Pt4GeV (P-6m2, hexagonal), +2.4% biaxial strain in the (0001) plane / MACE-MPA-0 (machine-learned potential) / volume: 16 Å³/atom
Ni6AlBi (Pmm2, orthorhombic) / DFT (PBE) / density: 9.591 g/cm³ / mean distance to the nearest neighbour: 2.529 Å / lattice constant a: 4.217 Å / lattice constant b: 5.358 Å / lattice constant c: 4.507 Å / mean distance from the Al site to its 12 nearest neighbours: 2.594 Å
β-copper(I) chloride, +3% biaxial strain in the (0001) plane, other dimensions held / DFT (PBEsol) / computed smallest direct gap: 0.472 eV; vs lab value: unstrained CuCl (F-43m): band gap 3.4 eV (0 K)
hcp silver / DFT (r2SCAN) / density of states within about 0.2 eV of the Fermi level: 0.259 states/eV per atom / mean Fermi velocity: 14.40 10⁵ m/s
CuRu3 (R-3m, rhombohedral), on the lattice of CuAl3 / DFT (PBE) (remark: doubtful) / mean Fermi velocity: 4.142 10⁵ m/s
CSn3O8 (R3m, rhombohedral) / DFT (PBE) (remark: doubtful: it includes the strain energy of another functional's geometry) / formation energy: -1.0 eV/atom
La4BiSb (Cmmm, orthorhombic) / DFT (PBEsol) / density of states within about 0.4 eV of the Fermi level: 1.163 states/eV per atom
Hg2AsBr (R3m, rhombohedral) / TPSS / density of states within about 0.2 eV of the Fermi level: 0.139 states/eV per atom
PbTi2HfO6 (P4/mmm) / DFT (PBE) / net magnetic moment: 0.0 μB/atom
Ba2SnTiO6 (P4/mmm, tetragonal), at 8 GPa / vdW-DF / computed band gap: 2.1 eV
marcasite-type osmium diantimonide, -2% uniaxial strain along [100] / DFT (r2SCAN) / lowest optical phonon at the zone centre (negative if imaginary): 100.3 cm⁻¹
ordered InTe0.5Se0.25S0.25, 2D sheet, +1.5% uniaxial strain along a shortest lattice vector / HSE06@PBE / computed smallest direct gap: 1.533 eV